Computed values

Compound, Space group, System, Theory, ¹¹⁵In nuclear quadrupole coupling constant [MHz], η, net spin within the atom's Voronoi cell [electrons], s contribution to the site's PAW-sphere spin magnetisation [electrons], net p-electron spin within the atom's projector augmented-wave sphere [electrons], d contribution to the site's PAW-sphere spin magnetisation [electrons]
bixbyite In2O3, Ia-3, "Ga on In's site next to interstitial F, charge 0, spin 1/2, on the In site with 6 O at a mean 2.18 Å, about C1 symmetry, nucleus: In with 6 O at 2.13 to 2.24 Å, 4.47 Å from the atom with the most spin", HSE06, 138, 0.73, 0.001, -0.001, 0.001, 0.002